Calculated properties

Crystal; Space group; Case; Theory; Average volume per atom [Å^3/atom]
AsInS; P21/m, monoclinic; +2.4% uniaxial strain along [100]; r2SCAN meta-GGA; 22.6
CsLiO4Te; F-43m, cubic; -; DFT (PBEsol); 22.1
CSn; P3m1, trigonal; +1.6% biaxial strain in the (0001) plane; DFT (PBEsol); 16.3
GaInP2; P3m1, trigonal; -2.25% uniaxial strain along [1-100]; DFT (PBEsol); 22.4